DFT results

| Compound | Case | Theory | Remark | Result |
|---|---|---|---|---|
| h-boron nitride | Ru substituting for B | DD-RSH-CAM | less sure for a partly filled d or f shell; a charge may not be stable | (2+/+) level relative to the valence band maximum 0.27 eV; (2+/+) level's depth below the conduction band minimum 6.46 eV; (-/2-) level relative to the valence band maximum 6.08 eV; (-/2-) level's depth below the conduction band minimum 0.65 eV; (2-/3-) level relative to the valence band maximum 6.28 eV; (2-/3-) level's depth below the conduction band minimum 0.45 eV |
| N adatom on freestanding monolayer 1T-HfS2 | - | r2SCAN+rVV10 | the same atoms are lower as another defect; such values missed their lab check | (+/0) level relative to the valence band maximum 0.27 eV; (+/0) level's depth below the conduction band minimum 1.35 eV; (+1/0) charge transition level relative to the vacuum level -6.43 eV; (0/-) level relative to the valence band maximum 1.22 eV; (0/-) level's depth below the conduction band minimum 0.41 eV; (0/-1) charge transition level relative to the vacuum level -5.49 eV |